DFT results

* GaAgTeI2 (space group Cm), temperature: 500, phases: crystal: r²SCAN+rVV10 volume of the crystal at 500 K from ab initio molecular dynamics 34.83 Å³/atom
* Ag4TeO5 (space group I4/m), temperature: 500, phases: crystal: DFT (r2SCAN) volume of the crystal at 500 K from ab initio molecular dynamics 14.30 Å³/atom